DFT results

TM run on AcAgOSe (P4/nmm, tetragonal) finished: ΔEf = -2.07 eV per atom
DSH run on Fr2NbSeCl5 (I4mm, tetragonal) finished: calculated band gap = 4.14 eV
DFT (LDA) run on HfS2 (hafnium disulfide) (R-3m, rhombohedral), under an applied pressure of 1.5 GPa finished: V/N = 20.6 Å³/atom
DFT (PBEsol) run on VWCN (P3m1, trigonal) finished: D(E) averaged from about 0.2 eV below to about 0.2 eV above EF = 0.222 states/eV per atom, mean Fermi speed = 2.739 10⁵ m/s, shear modulus (VRH average) = 270.2 GPa, VRH-averaged elastic modulus E = 651.5 GPa, stiffness matrix element C11 = 689.5 GPa, stiffness matrix element C12 = 220.7 GPa